DFT results

Task: estimate the HSE06 ΔSCF on r2SCAN+rVV10 geometries result for a C atom (in C9H10O2Ru; bonded to 2 H, C and Ru) of reacted RuCpEt(CO)2 (inserted into a surface Si-N bond) on amorphous Si3N4 with NH2 and NH surface densities of 4.3 and 4.3 nm⁻², respectively (coverage 0.86 × 10¹⁴ cm⁻²) (remark: not checked against measurements; one small patch, and a learned potential made the glass; the surface is metastable, as it has a lower form; other products may be lower).
Answer: core-level C 1s binding-energy shift (relative to C bonded to 2 H, C and Ru in gaseous RuCpEt(CO)2) -2.10 eV

Q: What does PBEsol Born charges give for the cell's unreacted O-H bonds (3, held in place) around the step O-H* + HfBr4 → O-HfBr3* + HBr on (101)-oriented alpha-cristobalite SiO2 with 4.9 Q3 Si-OH surface sites per nm² (1.6 nm² per periodic cell) (remark: not checked against measurements; rough, from few k-points)?
A: The total stretching-mode intensity IIR before the reaction step (surface-normal field) is 22 km/mol.

Q: What does DD-RSH-CAM give for a Ru interstitial defect (Ru_i) in 2H-MoS2 (space group P6_3/mmc, hexagonal) (remark: a lower state may be missing; a charge may not be stable; this method missed its lab check on levels)?
A: The no-phonon line energy for electron trapping by the defect in charge state +1 is 0.89 eV, the structural relaxation energy after a defect of charge +1 captures an electron is 0.14 eV, the mean energy of the phonons coupled to electron capture by a center of charge +1 is 40 meV, the lower limit on the Huang–Rhys factor for electron capture by a center of charge +1 is 3.5, the classical electron capture barrier for charge state +1 is 1.00 eV and the luminescence band maximum for radiative capture of an electron by the defect with charge +1 is 0.75 eV.

Q: What does DFT-HSE06 give for O-site vacancy in a low-density amorphous InGaZnO4 model (5.53 g/cm³) (structure 5, 168 atoms per cell, EF = EC, μ = ½E(O2)) (remark: a learned potential made the glass; not checked against measurements; corrected for the glass's own relaxation)?
A: The sum of the lowest formation energy and the long-range migration barrier, charge +2 is 3.94 eV.

Q: What does ωB97M(2) with measured sublimation enthalpies and rev-vdW-DF2's formation energy of the solid give for the reaction 6 Al(CH3)3(g) + 1/2 [ScCl3]2(g) → Al3Sc(s) + 3 AlCl(g) + 18 CH3(g) (remark: the same calculation in ωB97M-V missed its lab check)?
A: The ΔHr at 298 K is 36.11 eV.

Task: estimate the r2SCAN+rVV10 result for P42/nmc tetragonal Hf0.5Zr0.5O2, Al on 6.25% of cation sites, compensating O vacancies on 1.56% of O sites (in-plane lattice fixed to the polar phase's (111) plane at -3% biaxial strain, most stable orientation of this phase, one Hf15Zr15Al2O63 special quasirandom structure) (remark: not checked against measurements; the tetragonal cell is distorted, and is tetragonal only on average).
Answer: pseudocubic short-axis length 5.054 Å, middle pseudocubic lattice parameter 5.068 Å and longest cell edge in the pseudocubic setting 5.253 Å

Q: What does DFT-PBEsol give for aluminum oxide (Al2O3) (space group R-3c, rhombohedral) (corundum structure, (0001)[-1100] shear, all other stress components relaxed)?
A: The Cauchy shear stress at 1.4% shear strain is 1.97 GPa, the Cauchy shear stress at 3.5% shear strain is 4.92 GPa, the Cauchy shear stress at 7% shear strain is 9.78 GPa, the Cauchy shear stress at 10.5% shear strain is 14.2 GPa, the Cauchy shear stress at 14% shear strain is 18.1 GPa and the Cauchy shear stress at 17.5% shear strain is 21.0 GPa.

Task: estimate the PBE0-D3(BJ)//ωB97X-D3(BJ) result for the fragmentation of gaseous Pt(PF3)4 into Pt(PF3)3 and PF3⁻ upon electron capture (remark: not checked against measurements).
Answer: thermodynamic threshold energy at 0 K 1.57 eV

Q: What does transition-state theory on r2SCAN+rVV10 give for the etch step (*Si)2SiCl2 + Cl(g) → (*Si)SiCl3 + *Si• (Cl• breaking the Si-Si back bond; once the site has reacted with 1 Cl2) on Cl-terminated Si(100)-(2×1), one Cl per dimer atom (1.18 nm² slab cell) (remark: this method missed its lab check on barriers; includes the strain of a crowded layer; semilocal DFT tends to lower or remove radicals' barriers; the path was followed in a higher electronic state; the saddle may be that of another motion)?
A: The log10(k/s⁻¹) from the adsorbed state at 25 °C is 10.0, the log10(k/s⁻¹) from the adsorbed state at 250 °C is 11.0 and the log10(k/s⁻¹) from the adsorbed state at 600 °C is 11.4.

Q: What does transition-state theory on optB88-vdW//r2SCAN+rVV10 give for the reaction Mo(PhEt)2 → Mo(PhEt)* + PhEt* (Mo(PhEt)2 = bis(ethylbenzene)molybdenum) at a full inhibitor layer of aniline (bound by aniline → C6H6N* + ½ H2; 4.5 per nm²) on bare TiN(100) (1.78 nm² cell, gas at 10 Pa) (remark: not checked against measurements; a structure isn't fully relaxed; a surface atom is drawn up, over an unknown barrier; from a constrained structure, not a true saddle; its electronic state is in doubt; the final products' energy is unknown; with estimated vibrations)?
A: The log₁₀ of the net reaction rate per surface site (s⁻¹) at 150 °C, side reactions ignored is -56.9, the log₁₀ of the net reaction rate per surface site (s⁻¹) at 250 °C, side reactions ignored is -46.4 and the log₁₀ of the net reaction rate per surface site (s⁻¹) at 350 °C, side reactions ignored is -39.2.

Q: What does PBEsol ΔSCF on HSE06 geometries give for an O atom (bonded to 2 Si at 1.56 to 1.83 Å with an angle of 173°; 3.6 Å from the defect's centre; 3.5 Å into the amorphous SiO2 from the interface) at an O dangling bond (backed by one Si) (charge -1; 5.8 Å into the amorphous SiO2 from the interface) in a stack of SiO2 on Si(110) (remark: atoms' shifts narrowly missed their lab check; one small model of the interface; atoms move off their sites)?
A: The O 1s CLS vs. mean BE inside defect-free a-SiO2 is -2.45 eV, the ΔE_init(O 1s) relative to the mean binding energy inside defect-free a-SiO2 is -2.03 eV and the O 1s final-state shift, referenced to the mean peak position in the interior of the pristine amorphous SiO2 is -0.42 eV.

Task: estimate the B2GP-PLYP-D3(BJ)//ωB97X-D3(BJ) result for the gas-phase dissociative ionization e⁻ + cyclohexanone → C6H9O (SMILES O=C1[CH]CCCC1) + H⁺ + 2 e⁻ (remark: this method's mean absolute error is over its lab check's limit).
Answer: thermodynamic threshold energy at 0 K 17.39 eV

Q: What does DFT-HSE06 give for V_O with 2 added H near the a-HfO2/a-In3GaZn2O8 interface (a-In3GaZn2O8 side of interface 1, d = 6.4 Å) (remark: one site in one model; one charge is only metastable; the glass itself may hold the carrier; the passivant doesn't stay bonded at the defect; this method missed its lab check)?
A: The (+4/+2) charge transition level above the a-In3GaZn2O8 VBM is 2.54 eV.

Task: estimate the r2SCAN with half a core hole result for an O atom (neighbours Zn at 1.93 Å (which has 4 O), Zn at 1.99 Å (4 O), In at 2.10 Å (6 O), In at 2.24 Å (6 O)) in amorphous In-Zn-O with In:Zn = 1:1 (melt-quench model no. 4, without defects, 1 eV smearing, energy calibration from the experimental ZnO peak position) (remark: such values missed their lab check; a learned potential made the glass).
Answer: E_onset (O K-edge, σ = 0.25 Mb) 531.70 eV, absorption-weighted mean photon energy ⟨E⟩ at the O K edge from 528 to 548 eV 538.85 eV, O K-edge XANES peak energy (peak 1 of 2) 534.8 eV and hν at the 2nd of 2 O K-edge absorption maxima 539.1 eV

Q: What does PBE0-D3(BJ) give for gaseous B(OH)?
A: The total dipole moment is 3.05 D, the HOMO energy level is -7.08 eV, the computed HOMO-LUMO energy gap is 6.23 eV, the zero-point vibrational correction is 35.2 kJ mol⁻¹, the S⦵(298 K) is 219 J/(mol K) and the harmonic vibrational frequency of the most intense IR band is 3862 cm⁻¹.

Task: estimate the DFT (LDA) result for wurtzite Al0.67Sc0.33N with 8.33% B on the cation sublattice ((0001) film, biaxial strain ε = -2%, one Al28Sc16B4N48 quasirandom cell, no domain walls) (remark: not checked against measurements).
Answer: stiffness matrix element C11 306 GPa, stiffness matrix element C12 167 GPa, stiffness matrix element C13 130 GPa, stiffness matrix element C33 207 GPa and stiffness matrix element C44 81 GPa

Task: estimate the PBEsol on r2SCAN geometries result for the O recoil in Si2N2O (sinoite lattice with c < b < a, 2-fold Si-coordinated site, cell size 200 atoms, temperature 0 K, knock-on direction ca. 3° from antiparallel to a site-to-neighbour bond, 29° off the vector to a bonded neighbour, 99° off the c axis, N atom 2.7 Å ahead with a lateral offset of 0.5 Å, one simulation with 20.6 eV transferred to the struck atom) (remark: not checked against measurements).
Answer: excess energy of the relaxed damaged cell over the undamaged cell 7.79 eV

Task: estimate the r2SCAN with HSE06 band edges result for interstitial Al in hexagonal La2O3 (space group P-3m1) (with the pure elements as reservoirs) (remark: a lower state may be missing; not checked against measurements).
Answer: defect formation energy E^f for a mid-gap Fermi level -0.43 eV and stable charge state q at midgap EF 3 e

Task: estimate the HSE06 ΔSCF on r2SCAN geometries result for the O–B complex (O_i–B_C) in 4H-SiC (space group P6_3mc, hexagonal) (4H polytype, charge -1, on the C site with 4 Si at 1.89 Å, atom: Si with 1 B at 1.89 Å and 3 C at 1.90 Å, 1.9 Å from the defect) (remark: such values missed their lab check; the frozen core may make Si's shifts 10 to 20% too large).
Answer: Si 2p BE shift referenced to the same crystallographic site in the pristine host -1.28 eV and ΔEB(Si 2p) relative to the perfect-crystal Si site average -1.30 eV

Task: estimate the ωB97M-V without VV10//ωB97X-D3(BJ) result for gaseous AlH(NiPr2) (name: (diisopropylamido)hydridoaluminium) (remark: not checked against measurements).
Answer: average static electronic dipole polarizability 18.1 Å^3

Task: estimate the r2SCAN+rVV10 result for a free-standing (-101) slab of monoclinic (P21/c) HfO2 with 3 cation layers (adsorbate-free) (remark: not checked against measurements; the film left that phase as it relaxed, and what it became depends on the search).
Answer: ECoN in cation layer 1 from the surface (mean of both sides) 5.1 and ECoN in cation layer 2 from the surface (mean of both sides) 6.7

Q: What does PBEsol with a finer k-mesh on r2SCAN+rVV10 geometries give for a wurtzite Al0.67Sc0.33N(0001) thin-film capacitor with its top and bottom Mo(110) electrodes shorted together (8 cation planes thick, ordered alloy with zigzag chains of the rarer cation, bcc Mo strained to fit the film, abrupt single-domain model, with 1 N added for each outermost cation at its top interface, polarized toward the top interface) (remark: the same calculation in HSE06 missed its lab check)?
A: The electron barrier height for polarization directed away from the interface is 0.88 eV, the electron Schottky barrier height with polarization pointing toward the interface is 1.75 eV, the φBp at the interface where P points from the electrode into the film is 2.04 eV and the hole barrier Φh at the interface with positive bound polarization charge is 1.17 eV.

Task: estimate the harmonic transition-state theory on r2SCAN+rVV10//rev-vdW-DF2 result for the reaction cyclo[C(C(C)(CH2))CHCHC(CO)CHCH]* → cyclo[C(C(C)(CH2))CHCHCCHCH]* + CO* on Ru(10-11) (remark: the same calculation in rev-vdW-DF2 missed its lab check on barriers).
Answer: log₁₀ of the forward rate constant kf (s⁻¹) at 200 °C 2.4, log₁₀ of the forward rate constant kf (s⁻¹) at 300 °C 4.6, log₁₀ of the forward rate constant kf (s⁻¹) at 400 °C 6.1 and log10 kb (s⁻¹ per site, unit coverages) at 300 °C 3.9

Q: What does transition-state theory on optB88-vdW//r2SCAN+rVV10 give for the reaction HfCp(OMe)3 → C8H13HfO3* + H* (by C-H scission; HfCp(OMe)3 = (cyclopentadienyl)trimethoxohafnium) at a full inhibitor layer of (dimethylamino)trimethylsilane (bound by SiMe3(NMe2) → SiC5H14N* + ½ H2; 2.0 per nm²), less one molecule per cell, on bare W(110) slab (1.48 nm² supercell, gas pressure 10 Pa) (remark: not checked against measurements; other bonds change too; with estimated vibrations)?
A: The log10 of the reverse rate constant in s⁻¹ at 250 °C is -8.2.

Q: What does r2SCAN + T-matrix and Boltzmann transport give for Hf incorporated on the Ga sublattice (HfGa) in wurtzite GaN (charge state +1, free-carrier scattering neglected, defect concentration 1 × 10²⁰ cm⁻³, directionally averaged) (remark: this method missed its lab check on dopants that give free carriers; the defect's scattering is probably a little low)?
A: The κL at 200 K is 144 W/(m·K), the κL at 400 K is 85.8 W/(m·K) and the κL at 600 K is 63.3 W/(m·K).

Q: What does rev-vdW-DF2 give for Se-site SH substitutional in a freestanding trigonal-prismatic (2H) WSe2 monolayer (remark: not checked against measurements)?
A: The formation energy when neutral (from α-S, H2 gas and solid Se) is 0.91 eV.

Task: estimate the LAK on r2SCAN geometries result for an O atom (bonded to 1 In, 2 Ga and 1 Zn; to 1 In and 2 Ga without the defect; 3.83 Å from the defect) at an O vacancy (charge +2; the missing O was bonded to 1 In, 1 Ga and 1 Zn; nearest metals In at 2.4 Å, Zn at 2.4 Å, Ga at 3.2 Å, Ga at 3.3 Å and In at 3.4 Å) in amorphous multicomponent oxide with In, Ga and Zn cations in a mole ratio of 1:3:2 (remark: such values missed their lab check; a learned potential made the glass; includes a lasting rearrangement of the glass).
Answer: ¹⁷O quadrupole coupling constant (C_Q) -3.65 MHz

Q: What does B2GP-PLYP-D3(BJ)//ωB97X-D3(BJ) give for the gas-phase EI fragmentation pathway YO(OH) + e⁻ → [YO]⁺ + OH + 2e⁻ (remark: not checked against measurements)?
A: The thermodynamic threshold energy at 0 K is 10.67 eV.

Q: What does HSE06 (relaxed in HSE06) give for H interstitial in an amorphous In-Zn mixed oxide (In:Zn = 1:5 by moles of metal) (structure 5, 150 atoms per cell, EF = EC, μ = ½E(H2)) (remark: a learned potential made the glass; not checked against measurements; includes a lasting rearrangement of the glass)?
A: The energy of formation at the most favourable site as a hydroxyl group with two neighbouring trapped electrons (charge -1) is 0.45 eV.

Q: What does r2SCAN+rVV10 give for Ce-doped Pbcn Hf0.25Zr0.75O2 (3.12 cat.% Ce) (zero stress, one Zr24Hf7CeO64 special quasirandom structure (SQS))?
A: The Q_Bader(Ce), mean is 2.43 e, the Q_Bader(Zr), mean is 2.70 e, the Q_Bader(Hf), mean is 2.74 e and the Q_Bader(O), mean is -1.35 e.

Q: What does DFT-r2SCAN give for hafnium copper germanide (Hf3Cu4Ge2) (space group P-62m, hexagonal) (crystal structure from r2SCAN)?
A: The a-axis ρ₀λ figure of merit in the constant-mean-free-path approximation is 28.4 ×10⁻¹⁶ Ω m², the (ρ₀λ)_c, constant mean free path is 30.0 ×10⁻¹⁶ Ω m² and the ρ×λ figure of merit (constant mean free path, from the isotropic average of the conductivity tensor) is 28.9 ×10⁻¹⁶ Ω m².

Q: What does ωB97M-V/SMD//B3LYP-D4 with 12 explicit outer waters give for the water-solvated anion C5HF6O2⁻ (singlet; ligand, in any protonation state: hexafluoroacetylacetonate)?
A: The ⟨Σq_IAO⟩ of the outer waters is -0.22 e.